| Formula | Symmetry | Method | Formation energy per atom [eV atom⁻¹] |
|---|---|---|---|
| Zr₂Rh₂Sn | P4/mbm, #127 | DFT (r2SCAN) | -0.82 |
| CaInNpCl₆ | P3̄1c, #163 | r2SCAN+U | -2.17 |